Task: estimate the transition-state theory on optB88-vdW//r2SCAN+rVV10 result for the reaction C5H13O2Si* + H2 → C5H14O2Si + H* at a full inhibitor layer of trimethoxy(propyl)silane (bound by Si(nPr)(OMe)3 + H* → SiC5H13O2* + CH4O; 2.0 per nm²) on amorphous TiO2 with 4.1 OH/nm² (in-plane cell area 1.46 nm², pressure of the gas 10 Pa) (remark: r2SCAN+rVV10 missed its lab check on layers' densities and losses; one patch of a glass that a learned potential made; the loss may only thin the layer).
Answer: log10 of the net rate per site in s⁻¹, ignoring competing reactions (150 °C) -24.5, log10 of the net rate per site in s⁻¹, ignoring competing reactions (250 °C) -19.3, log10 of the net rate per site in s⁻¹, ignoring competing reactions (350 °C) -15.8 and log10 of the net rate per site in s⁻¹, ignoring competing reactions (450 °C) -13.2

Q: What does PBEsol ΔSCF on r2SCAN+rVV10 geometries give for a surface O atom (bonded to 4 Zr; 2.0 Å below the surface's top heavy atom; one of 4 alike) of bare, unpassivated (001) surface of the monoclinic polymorph of ZrO2 (remark: its lab check passed, but had no case like this; the surface is metastable, as it has a lower form)?
A: The core-level O 1s binding energy (from the vacuum level, calibrated to one measured line) is 536.10 eV and the core-level O 1s binding-energy shift (relative to the substrate's own line) is 0.28 eV.

Q: What does HSE06+rVV10 on r2SCAN+rVV10 geometries give for Bi (single atom) / free-standing pristine 1L 1T-PtS2 (remark: the same calculation in r2SCAN+rVV10 missed its lab check; may not be converged)?
A: The binding energy (at its deepest site, against the free atom, positive if bound) is 0.89 eV and the energy relative to the free atom (at the transition state for passing through) is 2.25 eV.

Q: What does PBE0-D3(BJ)//ωB97X-D3(BJ) give for dissociative electron ionisation of an isolated MoO2Cl2(OH2) molecule into MoO2Cl(OH2)⁺, atomic chlorine and 2 outgoing electrons (remark: not checked against measurements)?
A: The thermochemical threshold energy at 0 K is 11.28 eV.